First-principles data

When an oxygen divacancy (V<sub>O</sub>–V<sub>O</sub>) in monoclinic hafnium(IV) oxide [P2<sub>1</sub>/c] (on the O site with 4 Hf neighbours at a mean 2.20 Å and the O site with 4 Hf neighbours at a mean 2.20 Å, net spin 0 μB at charge -2 and 1 μB at charge -3) is calculated with HSE06 (remark: the spin is unsure), the (3-/2-) defect level above the top of the valence band is 5.64 eV and the (3-/2-) defect level below the bottom of the conduction band is 0.08 eV.